First-principles data

[r2SCAN+D3(BJ)] In3Ga3Se4Te2 (Cm), sheet, 1 layer: hole mass (harmonic mean over directions) = 0.287 m_e
[HSE06+D3(BJ)] Hf2 S2 Se4 Ti1 (P-3m1, #164), neutral titanium vacancy (V_Ti), 36-atom host supercell, chemical potentials taken from the elemental phases (remark: doubtful: it includes the strain energy of another functional's geometry): defect formation energy = 8.88 eV
[r2SCAN+rVV10] TiMo2TaS8 (P-6m2): density of states within about 0.4 eV of the Fermi level = 0.293 states/eV per atom
[r²SCAN] Li1 S1 Sb1 (100) (P21/m, #11), 8.8 Å thick film: electron affinity = 3.96 eV
[rSCAN] LaCdIn2Al4 (P4/mmm): density of states within about 0.4 eV of the Fermi level = 0.350 states/eV per atom
[HSE] Cl1 F6 Rb1 (R-3, #148): calculated band gap = 4.72 eV
[r2SCAN+D3(BJ)] C3NH5Br (P-1, #2), two-dimensional crystal, 1L: ionization energy = 7.09 eV
[r²SCAN] Sc3CuAl2, (101) film, about 12 Å thick ({310} on the underlying cubic axes), with In for the outermost Al: density of states within about 0.2 eV of the Fermi level = 0.579 states/eV per atom
[r²SCAN] Hf2 N3 Y1 (11-20) (P-3m1, #164), 8.1 Å thick film: density of states within about 0.2 eV of the Fermi level = 0.299 states/eV per atom
[GGA-PBEsol] La1 Mg2 Sn2 Zn2 (11-20) (R-3m, #166), 11.7 Å thick film: surface energy = 0.73 J/m2
[GGA-PBEsol] ordered Cd0.5Zn0.5S (Cm, #8), cadmium-site bismuth (Bi_Cd) (site 1 of 2), 1 out of 8: net spin moment of the cell = 0.926 μB, largest spin moment on one atom = 0.226 μB
[HISS] Ge2 Hf1 Si6 Ti3 (C2, #5): density of states within about 0.4 eV of the Fermi level = 0.259 states/eV per atom
[GGA-PBEsol] Hf4TiSSe9, neutral Ti-on-Hf antisite (site 2 of 4) in a sheet, 30-atom cell: ionization energy = 5.50 eV
[HSE] Al1 Ir1 Sc2 (110) (P4/mmm, #123), 7.0 Å thick film: calculated band gap = 0.00 eV
[GGA-PBEsol] Ba1 Cd2 Cs2 S4 (C2/m, #12): mean electron mass = 0.28 m_e
[HSE12] Ca1 Pb2 Te3 (010) (Immm, #71), 16.0 Å thick film: calculated band gap = 1.79 eV
[HSE] V3N2 (R-3c), (0001) surface, 9.4 Å film: work function = 5.38 eV
[GGA-PBEsol] Co1 Nb1 Ru1, slab model of the (11-20) surface, ~8 Å thick, outermost Co replaced by Cu: density of states within about 0.2 eV of the Fermi level = 0.867 states/eV per atom
[r²SCAN] B1 Pt1 Rh2 Y1 (P2/m, #10), yttrium-site lanthanum (La_Y), 1 out of 6: substitution energy = 0.57 eV
[GGA-PBEsol] Cu1 Mg2 Sc3 (110) (P4/mmm, #123), 6.9 Å thick film: work function = 3.43 eV
[HSE] Be3 Mg3 Ni1 O8 (C2/m, #12): density = 3.900 g/cm³, mean distance to the nearest neighbour = 1.901 Å, lattice constant a = 7.843 Å, lattice constant b = 7.947 Å, lattice constant c = 5.471 Å, β of the conventional cell = 134.3 °
[HSE] Cs1 Na1 S2 Zn1, slab model of the (001) surface, ca. 8 Å thick, in the ordered crystal's own setting, outermost S sites occupied by Se: ionization energy = 5.08 eV
[r2SCAN+rVV10] Cr1 Pd5 Te1 (P4/mmm, #123), neutral tellurium vacancy (V_Te), 28-atom host supercell, chemical potentials taken from the elemental phases (remark: not the ground state; doubtful: it includes the strain energy of another functional's geometry): defect formation energy = 3.08 eV
[WC] Br6 Na3 V1 (C2, #5), neutral sodium vacancy (Vac_Na) (site 2 of 3), 30-atom supercell: net spin moment of the cell = 5 μB, largest spin moment on one atom = 1.718 μB
[r2SCAN+rVV10] Cl6 Li1 Ti1 Tl2 (10-10) (R-3, #148), 8.0 Å thick film (remark: doubtful: the smearing may have much effect on the result): electron affinity = 4.52 eV
[rev-vdW-DF2] Ti2Rh3Cu (P-3m1), (10-10) surface, 7.4 Å film: work function = 4.26 eV
[GGA-PBEsol] Ca5 Pd2 (001) (C2/c, #15), 3.8 Å thick film: work function = 2.72 eV
[PET-OMAD-S (machine-learned potential)] RbLiCdS2 (C2/m): energy of formation = -1.05 eV/atom
[r2SCAN+D3(BJ)] Ca6 Se8 Zr1 (Fm-3m, #225), neutral selenium vacancy (V_Se) (6-fold site), 30-atom supercell: net spin moment of the cell = 0.000 μB, largest spin moment on one atom = 0.000 μB
[HSE] Ga1 In3 P1 Sb3 (11-20) (R3m, #160), 8.8 Å thick film: calculated smallest direct gap = 1.426 eV
[HSE] Hf2N2Se (P63/mmc), (11-20) surface, 5.4 Å film: electron affinity = 4.66 eV
[r2SCAN+rVV10] Cu6ZnCdSn4O12 (I4mm) (remark: doubtful: the cell and its end members may not have kept one structure): energy of mixing from Cu3CdSn2O6 and Cu3ZnSn2O6 in the P4mm structure = 0.477 meV/atom